Calculated properties

1. Mg8Ir2Au (C2/m): DFT (r2SCAN) zz component of the Ir electric-field-gradient tensor in its principal axis system -9.03 ×10²¹ V/m², EFG asymmetry parameter η at the Ir site 0.52, Ir quadrupolar coupling constant C$_Q$ (absolute value) 178 MHz, highest nuclear quadrupole resonance frequency of iridium 93.1 MHz, zz component of the Au electric-field-gradient tensor in its principal axis system 15.9 ×10²¹ V/m², EFG asymmetry parameter η at the Au site 0.99
2. CsAuAmSe$_3$ (Cmcm, orthorhombic): r²SCAN+rVV10 zz component of the Au electric-field-gradient tensor in its principal axis system -10.6 ×10²¹ V/m², EFG asymmetry parameter η at the Au site 0.03
3. Pt$_2$InSi$_2$ (C2/m, monoclinic): DFT (r2SCAN) zz component of the Pt electric-field-gradient tensor in its principal axis system 13.9 ×10²¹ V/m², EFG asymmetry parameter η at the Pt site 0.76
4. SrMg$_3$Pt (P2$_1$/m, monoclinic): DFT (r2SCAN) zz component of the Pt electric-field-gradient tensor in its principal axis system 16.3 ×10²¹ V/m², EFG asymmetry parameter η at the Pt site 0.57